Computed values

crystal, space group, theory, result
GeP2, P-421m, r²SCAN+rVV10, heat of formation 0.0 eV atom⁻¹
BiAl(BO3)2, C2, r²SCAN+D3, crystal density 4.68 g/cc; formation energy with respect to competing phases 47 meV/atom